Simulation summary

formula; symmetry; system; theory; remark; result
Y₂GaSn; #11; -; r²SCAN+rVV10; -; volume 25 Å³ per atom
Mo₂Fe₃Si; #194; -; r2SCAN meta-GGA; -; volume 13 Å³ per atom
wurtzite-derived Zn₂PN₃; -; -; r²SCAN+rVV10; -; "density 5.44 g/cm³; energy above competing phases -207 meV/atom; cohesive energy 4.15 eV/atom"
LiHoGe; #189; -; r2SCAN meta-GGA; 4f moments left out; net moment 0.0 μB per atom
K₂Se₂O₇; #15; gap: G0W0, wavelength: 589, thickness: 500; r²SCAN+rVV10 with independent particles and G0W0's gap, at 589 nm; -; "refractive index at 589 nm, if that lies below the direct gap 1.61; birefringence at 589 nm, if that lies below the direct gap 0.017"
Lu₂PtSi₂; #12; -; r2SCAN meta-GGA; -; bulk modulus 121 GPa
Zn2SnS4; I-4; -; HSE06 hybrid DFT; -; calculated least direct gap 2.61 eV
Gd₂Te₅; #63; -; vdW-DF-cx; -; energy of formation -1.1 eV per atom
2H-SiC; P63mc; interstitial Cu; the study of a defect (r²SCAN, against HSE06's band edges, with one trapped carrier's self-interaction removed); -; "defect's formation energy in mid-gap, under the growth that favours it 5.22 eV; mid-gap cost of interstitial Cu from its element 5.22 eV"
SrCa2Ti2O7; Cmc21; (110) surface; r2SCAN meta-GGA; -; surface energy 1.2 J/m²
La₃₁Sc; #221; -; r2SCAN meta-GGA; -; "density 5.98 g/cm³; cohesive energy 3.93 eV/atom; states at Fermi level 1.28 per eV per atom"
ZrAl₂; #227; -; r2SCAN meta-GGA; -; volume 18 Å³ per atom
MnIr₇; #225; -; r2SCAN meta-GGA; -; spin polarisation of the current, negative for the minority spin 0.00 %
D03 Ta₃W; #225; -; DFT (PBEsol); -; "density 17.70 g/cm³; energy above competing phases 17 meV/atom; states at Fermi level 0.99 per eV per atom"
CON₆; #62; -; r²SCAN+rVV10; -; lattice energy 68.0 kJ/mol
Zr35Ti36CoAl36; R-3m; -; r2SCAN meta-GGA; -; volume 18 Å³ per atom